Computed values

crystal  functional  r_Co–O (new bond in product 1) [Å]  Mayer bond order (MBO) of the newly formed Co–O bond in the first product  Hirshfeld charge q(Co) in the first product [e]  newly formed H–C bond distance in product 2 [Å]  MBO(H–C) for the new bond in the second product
protolysis reaction Co(CH2CHCH2)(CO)3(g) + CH3CH(CH3)OH(g) → Co(CH3CH(CH3)O)(CO)3(g) + CH3CHCH2(g)  ωB97X-D3(BJ)  1.79  0.86  0.11  1.10  0.96